## pristine Si(100) in the p(2×2) buckled-dimer reconstruction after an uptake of 1.7 HF nm⁻², recoil ejection of F from the surface, outermost F atom with 1 F-Si bond to the surface, recoil along the outward surface normal, 1.18 nm² cell, 0 K
PBEsol on r2SCAN geometries results
remark: the same calculation in r2SCAN missed its lab check on differences between elements' cohesive energies
ΔE for removal of neutral F to infinity (all atoms frozen): 6.16 eV